Compound & Space group & System & Theory & Result \\
\hline
Ga$_{2}$Al$_{3}$P$_{4}$As & Imm2 & -2.4% biaxial strain in the (010) plane & r²SCAN & static permittivity 10.2 \\
Ca$_{2}$Pd$_{3}$Ag & R$\bar{3}$m & - & rMS-RPBEl & density of states within about 0.2 eV of the Fermi level 0.421 states/eV per atom \\